First-principles data

compound	space group	functional	total magnetic moment per atom [μ_B/atom]
HgZnSnO4	P4122	r²SCAN	0.0
monoclinic Hg4 O16 Sn3 Tl2 Zn3	P2	r²SCAN	0.0